First-principles data

At the r2SCAN level, Ar at the bcc Mo Σ9 (114)[1-10] symmetric tilt GB (most energetically favourable interstice, solute density of one atom per 0.84 nm²) (remark: this method missed its lab check) shows a segregation energy relative to a substitutional site in bulk Mo (negative = favorable segregation) of -1.49 eV.